{"compound": "Cd3BeSSe3", "space_group": "No. 156", "method": "WC", "formation energy per atom [eV/atom]": -0.53}
{"compound": "Ca2RuRhO6", "space_group": "No. 12", "method": "r2SCAN+rVV10", "remark": "doubtful: it includes the strain energy of another functional's geometry", "formation energy per atom [eV/atom]": -2.06}
{"compound": "Ir2AgRu4", "space_group": "No. 44", "method": "LDA", "remark": "doubtful: it includes the strain energy of another functional's geometry", "formation energy per atom [eV/atom]": 0.19}
{"compound": "Ba2LuRuO6", "space_group": "No. 123", "method": "SevenNet-l3i5 (machine-learned potential)", "formation energy per atom [eV/atom]": -2.33}
{"compound": "GeSnSTe", "space_group": "No. 10", "method": "AM05", "remark": "doubtful: it includes the strain energy of another functional's geometry", "formation energy per atom [eV/atom]": -0.25}
{"compound": "Ag2SnSiTe4", "space_group": "No. 40", "method": "PBEsol", "formation energy per atom [eV/atom]": 0.04}
{"compound": "Ca2ZnSi", "space_group": "No. 225", "method": "HSE06", "formation energy per atom [eV/atom]": -0.31}
{"compound": "C3H9ClSn", "space_group": "No. 11", "method": "LDA", "remark": "doubtful: it includes the strain energy of another functional's geometry", "formation energy per atom [eV/atom]": -0.33}
{"compound": "YW4Cu3O12", "space_group": "Im-3", "method": "HSE06", "remark": "doubtful: it includes the strain energy of another functional's geometry", "formation energy per atom [eV/atom]": -1.64}
{"compound": "TiV2Cr", "space_group": "No. 71", "method": "HSE06", "formation energy per atom [eV/atom]": 0.24}
{"compound": "La2Ni4ZnGa3", "space_group": "No. 115", "method": "vdW-DF", "remark": "doubtful: it includes the strain energy of another functional's geometry", "formation energy per atom [eV/atom]": -0.46}
{"compound": "CoCu3", "space_group": "No. 221", "method": "HSE06", "formation energy per atom [eV/atom]": 0.00}
{"compound": "Cd2Mg5S7", "space_group": "No. 160", "method": "r2SCAN", "formation energy per atom [eV/atom]": -1.40}
{"compound": "NbPd", "space_group": "No. 10", "method": "BEEF-vdW", "remark": "doubtful: it includes the strain energy of another functional's geometry", "formation energy per atom [eV/atom]": -0.24}
{"compound": "Ag2InSbSe4", "space_group": "No. 67", "method": "SevenNet-0 (machine-learned potential)", "formation energy per atom [eV/atom]": -0.25}
{"compound": "WMoRe2Te8", "space_group": "No. 44", "method": "LDA", "remark": "doubtful: it includes the strain energy of another functional's geometry", "formation energy per atom [eV/atom]": 0.13}
{"compound": "CaZn3In", "space_group": "No. 107", "method": "r2SCAN", "formation energy per atom [eV/atom]": -0.26}
{"compound": "Mg2In6N", "space_group": "No. 225", "method": "PBEsol", "formation energy per atom [eV/atom]": 0.16}
{"compound": "Hf8Cr", "space_group": "I4/mmm", "method": "r2SCAN", "remark": "doubtful: it includes the strain energy of another functional's geometry", "formation energy per atom [eV/atom]": 0.26}
{"compound": "FeCu2", "space_group": "No. 69", "method": "PBEsol", "remark": "not the ground state", "formation energy per atom [eV/atom]": 0.23}
{"compound": "Ta3Nb2WC6", "space_group": "No. 156", "method": "PBEsol", "formation energy per atom [eV/atom]": -0.52}
{"compound": "ReFe2Al", "space_group": "F-43m", "method": "SevenNet-0 (machine-learned potential)", "formation energy per atom [eV/atom]": -0.13}
{"compound": "LiSnCl3", "space_group": "Pm", "method": "SOGGA", "formation energy per atom [eV/atom]": -1.32}
{"compound": "Co2PtNi", "space_group": "No. 123", "method": "HSE06", "remark": "doubtful: it includes the strain energy of another functional's geometry", "formation energy per atom [eV/atom]": -0.30}